formula; symmetry; theory; result
Mo3B2S9; P-62m; r2SCAN+rVV10; "crystallographic density Dx 3.94 g/cm³; formation energy with respect to competing phases 29 meV per atom; cohesion energy 4.94 eV per atom"
Ba2CoSbO6; P4mm; HSE06; "calculated direct gap Eg^dir 3.18 eV; crystallographic density Dx 6.87 g/cm³"